DFT results

## anatase TiO2, Ni atom occupying a Ti lattice site, charge -2, spin 1, about D2d symmetry, nucleus: Ti with 6 O at 1.86 to 2.03 Å, 2.99 Å from the atom with the most spin, mean of 4 alike
r²SCAN on HSE06 geometries results
remark: hardly checked against measurements for such a metal; in a test radical the isotropic part was over 25% off the all-electron value
⁴⁷Ti isotropic hyperfine coupling constant: 0.47 MHz
dipolar hyperfine constant T for ⁴⁷Ti (A∥ = a_iso + 2T): -0.17 MHz